r2SCAN run on MoP4 (No. 15) finished: density = 4.49 g/cm³, cohesive energy = 4.23 eV/atom, states at Fermi level = 0.06 per eV per atom
r2SCAN run on Cu2TeS (No. 115) finished: density = 5.77 g/cm³, energy above competing phases = 1 meV/atom, cohesive energy = 3.44 eV/atom, states at Fermi level = 0.57 per eV per atom
r2SCAN run on Li3Ca2Ni3N3 (P-62m) finished: density = 3.31 g/cm³, energy above competing phases = 50 meV/atom, cohesive energy = 3.91 eV/atom, states at Fermi level = 0.34 per eV per atom
r2SCAN run on Zr2Rh5Ga (No. 123) finished: density = 10.44 g/cm³, energy above competing phases = 33 meV/atom, cohesive energy = 6.05 eV/atom, states at Fermi level = 0.53 per eV per atom